Computed values

InNbO4 in Cmcm
functional: r²SCAN
calculated density: 5.089 g/cm³
average nearest-neighbor distance ⟨dNN⟩: 1.889 Å
lattice parameter a: 6.006 Å
lattice parameter b: 8.877 Å
c lattice constant: 6.652 Å
In-site bond length averaged over the 6 nearest neighbours: 2.171 Å

strontium palladium antimonide (SrPdSb) in P-6m2
functional: r2SCAN-L
near-Fermi-level density of states (DOS, window half-width ≈ 0.2 eV): 0.534 states/eV per atom
avg. Fermi velocity vF: 5.709 10⁵ m/s

Mg2PbGeAs4 in I-4
functional: DFT-LDA
remark: doubtful: it includes the strain energy of another functional's geometry
E_form: -0.17 eV per atom

SeO2 in C2/c
functional: PET-OMat-S+D3(BJ) (machine-learned potential)
lowest zone-center optical phonon frequency (negative if imaginary): 98.03 cm⁻¹

zirconium titanium tin carbide (ZrTiSn2C4) in P3m1
functional: GGA-PBEsol
E_form: 0.36 eV per atom

WRuIrRh intermetallic in Pmmm
functional: PBEsol+DMFT
highest long-lived on-site d-electron moment in the paramagnetic (PM) phase: 0.084 μB
largest equal-time local magnetic moment of any d shell: 1.533 μB
mass enhancement m*/m: 1.085

Be4SO3 in Amm2, -1% biaxial strain in the (001) plane
functional: r²SCAN
remark: without LO-TO splitting
maximum zone-center phonon frequency (no LO-TO splitting): 922 cm⁻¹

Pb4CdS3Se2 in R3m
functional: HSE
remark: without LO-TO splitting
maximum zone-center phonon frequency (no LO-TO splitting): 238 cm⁻¹

RhSn2 intermetallic in I4/mcm, +3% biaxial strain in (110), no Poisson relaxation
functional: GGA-PBEsol
remark: without LO-TO splitting
maximum zone-center phonon frequency (no LO-TO splitting): 198 cm⁻¹

ZrTi5Sn2 in I4/mmm
functional: SevenNet-l3i5 (machine-learned potential)
volume: 18.9 Å³ per atom

Bi2Sb2SeSTe4 in P2/m
functional: rVV10
volume: 32.5 Å³ per atom

scandium gallium aluminum phosphide (Sc2GaAl3P6) in P31m
functional: GGA-PBEsol
volume: 22.1 Å³ per atom